Formula & Space group & Case & Functional & E_vac − E_F [eV] \\
\hline
V5Mo & C2/m & (100) surface, 11.0 Å film & DFT-PBEsol & 3.96 \\
Bi2Ti (010) surface & Fddd & 5.1-Å-thick slab & DFT-PBEsol & 4.04 \\
AgBaMg (001) surface & Pnma & 13.5-Å-thick slab & rev-vdW-DF2 & 2.42 \\
NbNiSi (100) surface & P4/nmm & 5.3-Å-thick slab & DFT-r2SCAN & 4.37 \\
ZrAl2Si & I4/mmm & (100) surface, 9.6 Å film & MS-PBEl & 4.36 \\
BaIrGe & P4/nmm & (100) surface, 6.3 Å film & r2SCAN+SOC & 2.38 \\
GaNZr2 (11-20) surface & R3m & 6.4-Å-thick slab & HISS & 3.11 \\
Mo2V (010) surface & Cmcm & 13.0-Å-thick slab & GAM & 4.39 \\